DFT results

Formula & Space group & Functional & ΔH$_{f}$ [eV/atom] \\
\hline
AgScS$_{2}$ & No. 12 & r²SCAN & -1.43 \\
In$_{2}$SnI$_{8}$ & No. 12 & r2SCAN+rVV10 & -0.56 \\